Calculated properties

The O_{N}-V_{N} associate in beta-Si3N4 (space group P63/m) (charge -1, spin 1/2, on the N site with 3 Si at a mean 1.73 Å and the N site with 3 Si at a mean 1.74 Å, about Cs symmetry, nucleus: N with 3 Si at 1.72 to 1.74 Å, 3.77 Å from the atom with the most spin, mean of 2 alike) was studied in r2SCAN on HSE06 geometries (remark: in a test radical the isotropic part was over 25% off the all-electron value), where its ¹⁴N Fermi contact hyperfine constant equals 2.49 MHz and its b(¹⁴N) in A∥ = a + 2b equals 0.64 MHz.